Simulation summary

barium yttrium oxide BaY2O2 (I4/mmm) by HSE → calculated VBM–CBM gap 0.0 eV
MgTiMo(PO4)3 (R3c) by r2SCAN+U → elastic modulus c11 213 GPa, elastic modulus c12 116 GPa, elastic modulus c13 88.7 GPa, elastic modulus c33 167 GPa, elastic modulus c44 55.4 GPa, elastic modulus c14 2.7 GPa
potassium tantalum chloride K2Ta3Cl9 (C2/m) by r2SCAN+rVV10 → calculated direct gap Eg,dir with spin-orbit coupling included 1.39 eV
SbP4O12 (C2/c) by HSE → calculated direct gap Eg^dir 1.26 eV, calculated E_gap with SO coupling 1.23 eV